Calculated properties

## In5P2As2Sb in Imm2
mTASK results
calculated electronic band gap: 0.53 eV

## CdPb$_2$SnTe$_4$ in P2/m
hybrid DFT (HSE06) results
calculated electronic band gap: 0.00 eV

## Mg2AlGeP in P21/m
hybrid DFT (HSE06) results
calculated electronic band gap: 0.00 eV

## InGa$_2$N$_3$ in Imm2
hybrid DFT (HSE06) results
calculated electronic band gap: 1.85 eV